DFT results

Within PBE, C49 hafnium disilicide (space group Cmcm) is found to have an E_f of -0.56 eV atom⁻¹.